Calculated properties

When the gas-phase reaction Rh(Me-amd)(CO) + H2O → RhH(Me-amd)(OH)(CO) (Me-amd: N,N'-dimethylacetamidinate) is calculated with PW6B95-D3(BJ)//ωB97X-D3(BJ) (remark: the same calculation in ωB97M-V missed its lab check on transition metals' reaction enthalpies), the ΔH_rxn at 298 K is -23.6 kJ mol⁻¹.

We ran r2SCAN-D4//PBE0-D3(BJ) on the gas-phase reaction GaMe2Et → GaHMe2 + C2H4 (remark: not checked against measurements) and found that its enthalpy of reaction at 298 K is 116.2 kJ mol⁻¹.

When the gas-phase reaction SiCl(CH3)3 + cyclo[OSiH2OSiH2OSiH2] → Si(CH3)3(OSiH2OSiH2OSiH2Cl) (second reactant: a molecular model of a siloxane ring of three Si; surface modeled: silica) is calculated with ωB97M-V//ωB97X-D3(BJ) (remark: not checked against measurements), the ΔH_rxn at 298 K is -22.6 kJ mol⁻¹, the Gibbs free energy change for the reaction at 100 °C and 1 bar is 30.6 kJ mol⁻¹, the Gibbs free energy change for the reaction at 200 °C and 1 bar is 46.4 kJ mol⁻¹, the Gibbs free energy change for the reaction at 300 °C and 1 bar is 62.3 kJ mol⁻¹ and the Gibbs free energy change for the reaction at 400 °C and 1 bar is 78.2 kJ mol⁻¹.

When the gas-phase reaction ZrCl3(NHMe) → ZrHCl3 + HN=CH2 is calculated with ωB97M-V//PBE0-D3(BJ) (remark: not checked against measurements), the enthalpy of reaction at 298 K is 235.3 kJ mol⁻¹, the Gibbs free energy of reaction at 298 K and 1 bar is 190 kJ mol⁻¹, the Gibbs free energy of reaction at 500 K and 1 bar is 158 kJ mol⁻¹ and the Gibbs free energy of reaction at 700 K and 1 bar is 126 kJ mol⁻¹.

We ran optB88-vdW//PBE0-D3(BJ) on the gas-phase reaction Al(C2H5)2(MeCp) → Al(C2H5)2 + MeCp (remark: not checked against measurements) and found that its enthalpy of reaction at 298 K is 300.6 kJ mol⁻¹.

We ran ωB97M-V//ωB97X-D3(BJ) on the gas-phase reaction HfCpCl3 + Si(NH2)4 → Hf(NH2)CpCl2 + SiCl(NH2)3 (second reactant: a molecular model of an amino group; surface modeled: silicon nitride) (remark: not checked against measurements; the pair has a much lower bound form, so the molecule may stay on the site instead) and found that its ΔH_rxn at 298 K is 42.2 kJ mol⁻¹, its Gibbs free energy change for the reaction at 100 °C and 1 bar is 36.1 kJ mol⁻¹, its Gibbs free energy change for the reaction at 200 °C and 1 bar is 34.3 kJ mol⁻¹, its Gibbs free energy change for the reaction at 300 °C and 1 bar is 32.4 kJ mol⁻¹ and its Gibbs free energy change for the reaction at 400 °C and 1 bar is 30.5 kJ mol⁻¹.

We ran PW6B95-D3(BJ)//ωB97X-D3(BJ) on the gas-phase oxidative addition Pt(CH3)2(cod) + H2 → PtH2(CH3)2(cod) (cod: 1,5-cyclooctadiene) (remark: the same calculation in ωB97M-V missed its lab check on transition metals' reaction enthalpies; the path may end in a higher isomer of the product) and found that its ΔH_rxn at 298 K is 73.9 kJ mol⁻¹.

We ran PW6B95-D3(BJ)//ωB97X-D3(BJ) on the gas-phase reaction of W(CO)5 with SiH2Cl2 giving the oxidative-addition product WH(SiHCl2)(CO)5 (remark: the same calculation in ωB97M-V missed its lab check on transition metals' reaction enthalpies; the bond is only partly broken in the product) and found that its ΔH_rxn at 298 K is -92.5 kJ mol⁻¹.